Calculated properties

Task: estimate the r2SCAN result for PaGeSe in I4/mmm.
Answer: average volume per atom 22.1 Å3/atom

Q: What does r2SCAN+U give for NiSbO4 in I41md?
A: The average volume per atom is 10.6 Å3/atom.

Task: estimate the r2SCAN+rVV10 result for BiBrCl2 in Cm.
Answer: average volume per atom 32.6 Å3/atom

Task: estimate the r2SCAN result for InCuPt6 in P4/mmm.
Answer: average volume per atom 15.3 Å3/atom